{"formula": "t-HfO2 (101) slab in vacuum (P42/nmc, 6 cation layers)", "case": "indexed on a 3.6 × 3.6 × 5.2 Å cell, with 2 H2O taken up on each face, doped with 1 La for Hf and 1 interstitial H per 45 Å² cell, dopants in the second cation layer at the face with the lower vacuum level before doping", "xc": "r²SCAN on r²SCAN+rVV10 geometries", "remark": "the same calculation in r2SCAN+rVV10 missed its lab check; the doped film is only metastable", "segregation energy from the film's middle (negative if favorable) [eV per La]": -0.303}